DFT results

α-cristobalite SiO2(101) with OSiMe3 and OH coverages of 2.4 and 2.4 nm⁻², surface C atom (bonded to 3 H, and to C of the adsorbate; 1.2 Å below the adsorbate-free surface's top heavy atom) beside reacted butanal (turned into C5H11O (with CH3 from the slab, on Si)), areal coverage of 0.61 per square nanometer by r2SCAN on r2SCAN+rVV10 geometries (remark: one of several forms of this termination; other products may be lower) => Bader charge on C in the ground state 0.00 e, Bader atomic charge q(C) in the core-hole final state, hole charge counted -1.09 e